formula & system & functional & remark & result \\
\hline
freestanding (111)-oriented Hf0.5Zr0.5O2 thin film 5 cation layers thick, cut from the ferroelectric orthorhombic Pca2_1 phase & polar axis along c, alternating Hf/Zr layers, 3 F⁻ added to the positive face and 3 F substituted for O on the negative face per 1×2 cell (91 Å²) & PBEsol on r2SCAN+rVV10 geometries & not checked against measurements; includes the effect of the field from its faces' net charge & excess energy per surface area (mean of both faces, relative to the crystal and free HF and H2O at 0 K) 0.645 J/m²; energy relative to the bulk monoclinic (P21/c) phase and free HF and H2O at 0 K 237.9 meV per cation; energy change from the bare film (per pair of charges put on the faces, taking up HF and giving off H2O, negative if favorable) -2.664 eV \\
freestanding (111)-oriented ZrO2 thin film 5 cation layers thick, cut from the ferroelectric orthorhombic Pca2_1 phase & P ∥ c, 4 HF(ads) per face, 46 Å² cell & r2SCAN on r2SCAN+rVV10 geometries & not checked against measurements; includes the effect of the field from its faces' net charge & excess energy per surface area (mean of both faces, relative to the crystal and free HF at 0 K) -0.916 J/m²; energy relative to the bulk monoclinic (P21/c) phase and free HF at 0 K -211.6 meV per cation; energy change from the bare film (per HF taken up, negative if favorable) -1.617 eV \\
unsupported 4-cation-layer HfO2 (110) slab cleaved from the tetragonal P42/nmc phase & indexed with a = 3.6 Å, b = 3.6 Å, c = 5.2 Å, 2 × (O → 2 F) per 26 Å² surface cell on each side & LDA on r2SCAN+rVV10 geometries & not checked against measurements; the film left that phase as it relaxed, and what it became depends on the search & excess energy per surface area (mean of both faces, relative to the crystal and free HF and H2O at 0 K) -1.707 J/m²; energy relative to the bulk monoclinic (P21/c) phase and free HF and H2O at 0 K -578.2 meV per cation; magnitude of the difference between its faces' vacuum levels 0.00 eV \\